Calculated properties

dissociation of adsorbed SiI$_2$OH into SiIOH* and I* on Si-terminated Mo$_5$Si$_3$(110) / RPBE//rev-vdW-DF2 / activation barrier from the adsorbed reactant: 0.34 eV
elementary step *Si$_3$H$_8$ → *SiH$_3$SiHSiH$_3$ + *H on the Ni/Si-terminated (010) facet of NiSi in the cell setting with b < a < c / harmonic transition-state theory on optB88-vdW//rev-vdW-DF2 (remark: the same calculation in rev-vdW-DF2 missed its lab check on barriers; the surface itself rearranges; an adsorbate has partly split; further bonds break past the saddle) / log10 of the backward rate constant in s⁻¹ (300 °C, per site at unit coverages): 4.7
a shorted capacitor of wurtzite Al0.86Sc0.14N (0001) between N-ended MoN(0001) electrodes, 8 cation planes thick, ordered alloy with zigzag chains of the rarer cation, NiAs-type MoN strained to fit the film, abrupt single-domain model, at the interface that the polarization points away from / r2SCAN+rVV10 (remark: not checked against measurements; an electrode reconstructed) / areal density of contacts from the film's Sc to the electrode's N: 1.6 per nm² / shortest length of contacts from the film's Sc to the electrode's N: 2.14 Å / mean length of contacts from the film's Sc to the electrode's N: 2.14 Å / areal density of contacts from the film's Sc to the electrode's Mo: 4.9 per nm² / shortest length of contacts from the film's Sc to the electrode's Mo: 3.40 Å / mean length of contacts from the film's Sc to the electrode's Mo: 3.68 Å
low quartz (SiO$_2$), vacancy-hydrogen pair (v$_\text{Si}$–H$_\text{i}$), M$_{tot}$ = 0 μ_B at q = -1, M$_{tot}$ = 1 μ_B at q = -2 / HSE (remark: one charge is never the lowest (negative U)) / mass-weighted displacement ΔQ between the charge states (-1/-2): 6.94 amu^½ Å / largest displacement of an atom between the charge states (-1/-2): 1.10 Å
gaseous OsH3, name: osmium trihydride / binary-encounter-Bethe (BEB) theory on G0W0 levels//ωB97X-D3(BJ) (remark: not checked against measurements) / peak total electron-impact ionization cross section: 8.98 Å² / electron energy at the peak of the ionization cross section: 63 eV
O vacancy near the interface of SiO2 on Si3N4 (model 2), 5.4 Å from interface 1 in a-SiO$_2$, coordinated by 2 Si / HSE (remark: one site in one model) / net spin moment (charge state 0): 0.00 μB / shortest distance across the vacancy, Si-Si (charge state 0): 2.38 Å
Co(cyclo[C(CHCH3)CHCHCHCH]) adsorbed on Co/Si-terminated CoSi2(110) / rev-vdW-DF2 (remark: the surface itself rearranges) / shortest bond from adsorbate Co to surface Si: 2.22 Å / shortest bond from adsorbate Co to surface Co: 2.52 Å / shortest bond from adsorbate C to surface Co: 2.25 Å / shortest bond from adsorbate C to surface Si: 1.92 Å / longest C-C bond length within the adsorbate: 1.54 Å / longest Co-C bond length within the adsorbate: 2.11 Å
4H-SiC [#186], gallium-silicon pair (Ga$_\text{Si}$–Si$_\text{C}$), 4H polytype, charge 0, Cs symmetry, local vibrational mode: the 2nd highest of 2, in a phonon gap / r²SCAN / share of the mode's kinetic energy (on the defect's Si): 0.43 / share of the mode's kinetic energy (on a Si 2.15 Å from the defect's Si, the highest in share of 3 such): 0.27 / share of the mode's kinetic energy (on a Si 2.15 Å from the defect's Si, the 2nd highest in share of 3 such): 0.13 / share of the mode's kinetic energy (on a Si 2.15 Å from the defect's Si, the 3rd highest in share of 3 such): 0.05 / angle of the motion from the c axis (for the defect's Si): 69 degrees
•N≡Ga3 dangling bond with an added F, near the interface of SiO$_2$ on polar-face GaN, 1.1 Å from the SiO$_2$/N-face GaN(000$\bar{1}$) interface (interface 2), on the GaN side / HSE (remark: one site in one model; this method missed its lab check) / isotropic O-17 hyperfine coupling of the atom with the most spin (charge state +1): -47.7 MHz
diamond cubic Si, platinum-sodium pair (Pt$_\text{Si}$–Na$_\text{i}$), global-minimum configuration found for each charge state / DD-r2SCAN (remark: the spin is unsure) / lowest principal value of the elastic dipole (positive if it expands the crystal) (charge 0): 1.2 eV / middle principal value of the elastic dipole (positive if it expands the crystal) (charge 0): 8.1 eV / highest principal value of the elastic dipole (positive if it expands the crystal) (charge 0): 14.5 eV
bixbyite Y$_2$O$_3$, nitrogen-nitrogen pair (N$_\text{O}$–N$_\text{O}$), charge +3, spin 1/2, about C1 symmetry, nucleus: Y with 5 O at 2.13 to 2.29 Å and 1 N at 2.58 Å, 2.58 Å from the atom with the most spin / DD-PBE0 on HSE06 geometries / net spin on the atom (in its Voronoi cell): 0.014 electrons
amorphous In-Zn oxide (In:Zn = 1:5), Zn atom (bonded to 4 O; 2.25 Å from the defect) at interstitial H (charge +1; as a hydroxyl; nearest metals Zn at 2.2 Å, Zn at 2.3 Å, Zn at 2.4 Å, Zn at 2.5 Å and Zn at 2.6 Å) / HSE06 on r2SCAN geometries (remark: such values missed their lab check; a learned potential made the glass) / quadrupole coupling C_Q of ⁶⁷Zn: 16.2 MHz
2H-MoS$_2$, carbon-rhenium pair (C$_\text{S}$–Re$_\text{Mo}$), 2H polytype, at the measured lattice, charge +1, Cs symmetry, local vibrational mode: the highest of 3 / r²SCAN / harmonic wavenumber: 635 cm-1 / harmonic wavenumber (¹³C in place of ¹²C at the defect's C): 612 cm-1
amorphous In-Ga-Zn oxide (In:Ga:Zn = 2:1:1), O atom (bonded to 4 In; 3.55 Å from the defect) at an O vacancy with one H 2.3 Å away (charge -1; as H on metal; the missing O was bonded to 1 In and 2 Ga; the metals nearest to the vacant site are Ga at 1.7 Å, In at 1.7 Å, Ga at 2.2 Å, Zn at 3.2 Å and In at 3.2 Å) / r²SCAN (remark: such values missed their lab check; a learned potential made the glass; it may ionize in a larger cell; metals trap two of the electrons, and in HSE06 such forms are almost never as stable as charge +1) / quadrupole coupling C_Q of ¹⁷O: -2.54 MHz / field-gradient asymmetry η: 0.10
cubic C [#227], aluminum-sulfur pair (Al$_\text{C}$–S$_\text{C}$), charge 0, spin 1/2, about Cs symmetry, nucleus: S with 3 C at 1.71 to 1.72 Å and 1 Al at 2.01 Å, part of the defect and with the most spin / DD-PBE0 on HSE06 geometries / quadrupole coupling eQVzz/h of ³³S: 33.7 MHz / net spin on the atom (in its Voronoi cell): 0.315 electrons
perovskite BaZrO3 with 1 Al for Zr and 1 Ta for Zr in 8 formula units, lowest arrangement found, stress-free, space group P4/m, pseudocubic axes a ≤ b ≤ c, single domain at 0 K and fixed strain / DFT-LDA (remark: not checked against measurements; its symmetry isn't settled) / permittivity between fields of ±1 MV/cm (along c): 56.3 / polarization induced by 1 MV/cm (along c): 4.89 μC/cm² / energy density stored at 1 MV/cm (along c): 2.40 J/cm³
amorphous In-Ga-O with In:Ga = 1:5, O atom (bonded to 1 In and 2 Ga; 2.72 Å from the defect) at interstitial H (charge -1; as H on metal; nearest metals Ga at 1.5 Å, In at 2.2 Å, Ga at 2.7 Å, Ga at 3.1 Å and Ga at 3.2 Å) / r²SCAN (remark: not checked against measurements; a learned potential made the glass; usually not the lowest form at this charge; without the cell's charged background, about 0.2 eV higher per unit of positive charge; with the core hole its sign may differ) / initial-state O 1s binding-energy shift (relative to its element's mean in the defect-free film): -0.07 eV / initial-state O 1s binding-energy shift (relative to the same atom without the defect): -0.02 eV
bare Rh(111), C atom (bonded to H, 2 C and Zr; one of 5 alike) of intact adsorbed ZrCp(NMe2)3, coverage 1.01 per nm² / r2SCAN ΔSCF on r2SCAN+rVV10 geometries (remark: not checked against measurements; the hole is probably overscreened in this small cell; a charge-transfer final state, so the main line may lie higher) / core-level C 1s binding-energy shift (relative to C bonded to H, 2 C and Zr in gaseous ZrCp(NMe2)3, after adding the adsorbate-free surface's work function): 0.37 eV
wet-etch reaction in which aqueous F⁻ breaks the Si-Si bond of silicon modeled as a SiH$_2$F-SiH$_3$ cluster, 3 additional explicit water molecules, 1 M etchant, associative mechanism / r2SCAN-D4/SMD//B3LYP-D4 (remark: this method missed its lab check; no saddle was found, so a constrained structure stands in for it) / Gibbs energy of the third transition state relative to the separated reactants (Si-O forms, 25 °C): 62.4 kJ/mol
reaction Mo(C6H6)2* → Mo(cyclo[CCHCHCHCHCH])(C6H6)* + H* on Si-terminated tetragonal MoSi2(112) precovered with 4.8 H per nm², 1.65 nm² surface supercell / harmonic transition-state theory on r2SCAN+rVV10//rev-vdW-DF2 (remark: the same calculation in rev-vdW-DF2 missed its lab check on clean surfaces' barriers; the surface itself rearranges; any barrier to entering the layer is left out; may be too fast, as any rise to the separated fragments isn't counted) / log10 of the reaction probability per collision from the gas (300 °C, if the layer doesn't block it): -4.9
interstitial hydrogen near the interface between Al$_2$O$_3$ and Si(001), 1.0 Å into amorphous Al$_2$O$_3$ from interface 2 (lower Si(001)/Al$_2$O$_3$ interface), bonded to 1 O at charge +1 and to 1 Si at charge -1 / HISS (remark: one site in one model; its depth differs with its charge; the same calculation in HSE06 missed its lab check) / transition level above valence band of Si (+1/-1): 1.10 eV
acidic hydrolysis of Si(SiH$_3$)$_3$–Br (a cluster model for Si after halogen-based etching) at its Si–Br bond by H$_3$O⁺ in water, 6 additional explicit water molecules, 1 M etchant, associative mechanism / PBE0-D3(BJ)/SMD//B3LYP-D4 (remark: this method missed its lab check; the change with temperature is unreliable; probably too high, as the hydronium must stay beside the bond) / log10 of the Eyring rate per bond in s⁻¹ (80 °C, 1 mol/L of etchant): 5.2 / log10 of the Eyring rate per bond in s⁻¹ (160 °C, 1 mol/L of etchant): 4.7
chlorinated α-Al$_2$O$_3$(0001) (terminal Cl: 5.1 per nm², bridging OH: 5.1 per nm²), reaction O-H* + ZnEt2 → O-ZnEt* + C2H6 (first ligand exchange), surface cell area 1.37 nm² / RPBE//r2SCAN+rVV10 (remark: not checked against measurements) / adsorption energy before reaction (negative if bound): 0.91 eV / reaction energy (from the separated reactants to the separated products): -0.23 eV / reaction energy (from the separated reactants to the separated products, at the best site found): -0.66 eV / reaction energy (from the separated reactants to the adsorbed products, before desorption): -0.10 eV / desorption energy of the gaseous product: -0.13 eV
Ga$_2$O$_3$ with an amorphous structure, O atom (bonded to 3 Ga; 1.94 Å from the defect) at interstitial H (charge +1; as a hydroxyl; nearest metals Ga at 2.5 Å, Ga at 2.5 Å, Ga at 2.8 Å, Ga at 2.9 Å and Ga at 3.2 Å) / HSE06 on r2SCAN geometries (remark: such values missed their lab check; a learned potential made the glass; includes a lasting rearrangement of the glass) / quadrupole coupling C_Q of ¹⁷O: 4.71 MHz
a-InGaZnO$_4$ at a surface coverage of 6.9 OH/nm², reaction O-H* + ZrCl4 → O-ZrCl3* + HCl (first ligand exchange), 1.16 nm² surface cell / RPBE//r2SCAN+rVV10 (remark: r2SCAN+rVV10 missed its lab check on barriers; a higher saddle may lie on the way; one patch of a glass that a learned potential made; other bonds change too) / activation barrier (from the adsorbed state): 0.97 eV / transition-state energy (relative to the separated reactants): 0.01 eV / reverse barrier (from the adsorbed products): 0.17 eV / overall barrier (largest rise from any state to a later one, desorption included): 0.97 eV
Ta2N [P-31m], interstitial C, another low site, C takes a site of N and pushes that atom out, C next to 6 Ta, host N displaced off the lattice sites, 0.04 Å from the nearest ideal N site / r2SCAN+rVV10 on rescaled r2SCAN geometries (remark: not checked against measurements; the lowest interstitial has a host atom off its site, which may take a high barrier to reach) / relative energy (above r2SCAN's most stable site, which has C next to 6 Ta, host N displaced off the lattice sites; without zero-point energy): 0.10 eV
amorphous Ga-Zn-O with Ga:Zn = 1:2, O atom (bonded to 2 Ga and 1 Zn; 3.78 Å from the defect) at interstitial H (charge +1; as a hydroxyl; nearest metals Zn at 2.3 Å, Zn at 2.4 Å, Ga at 2.5 Å, Zn at 2.8 Å and Zn at 3.0 Å) / LAK on r2SCAN geometries (remark: such values missed their lab check; a learned potential made the glass) / quadrupole coupling C_Q of ¹⁷O: 4.14 MHz
cubic magnesium oxide MgO [#225], aluminum-vacancy pair (Al$_\text{Mg}$–v$_\text{Mg}$), charge 0, spin 1/2, about Cs symmetry, nucleus: Mg with 6 O at 2.00 to 2.22 Å, 2.22 Å from the atom with the most spin / DD-PBE0 on HSE06 geometries (remark: HSE06, which gave the structure, may spread the hole too far; its structure isn't quite that of the measured centre; the isotropic part lacks core polarization) / isotropic ²⁵Mg hyperfine coupling a: 4.96 MHz / axial ²⁵Mg hyperfine coupling b (A∥ = a + 2b): -0.97 MHz
tetragonal (P42/nmc) Hf0.75Zr0.25O2 with Sc on 12.5% of the cation sites and compensating vacancies on 3.12% of the O sites, stress-free, one quasi-random Hf21Zr7Sc4O62 cell / DFT-LDA (remark: the same calculation in r2SCAN+rVV10 missed its lab check) / energy relative to the polar Pca21 phase: -2.1 meV per formula unit
wurtzite GaN [P63mc], Ca on Ga's site next to a vacancy of Ga, net spin 1 μB at charge +1 and 0 μB at charge 0 / HISS (remark: the same atoms are lower as another defect; such values missed their lab check) / emission width at 0 K (electron capture at charge +1): 0.44 eV / emission width at 0 K (hole capture at charge 0): 0.42 eV
Ge(111), with one Br on each top Ge atom, etch step (*Ge)3GeBr + H2O(g) → (*Ge)3Ge(OH) + HBr(g) (H2O replacing Br), 1.25 nm² cell / transition-state theory on ωB97M-V//r2SCAN+rVV10 (remark: r2SCAN+rVV10 missed its lab check on barriers) / log10 of the rate of crossing the barrier in s⁻¹ (from the gas at 1 Torr, per free site, 25 °C): -19.5 / log10 of the rate of crossing the barrier in s⁻¹ (from the gas at 1 Torr, per free site, 250 °C): -10.7 / log10 of the rate of crossing the barrier in s⁻¹ (from the gas at 1 Torr, per free site, 600 °C): -5.9 / log10 of the rate constant of crossing the barrier in s⁻¹ (from the adsorbed state, 25 °C): -12.6
Ge_2Si≡Ge• centre near the interface of SiO$_2$ on relaxed Si$_{0.25}$Ge$_{0.75}$(001), 0.5 Å into the Si0.25Ge0.75 from interface 2, total charge 0, reaction: Ge• + HCl → Ge-Cl + H / HSE (remark: one path at one site in one model; the released atom ends up bonded, not free; an end point may not be fully relaxed; more than one step, with one saddle converged; not checked against measurements) / energy of the transition state relative to the neutral dangling bond alone and HCl in the gas: 1.11 eV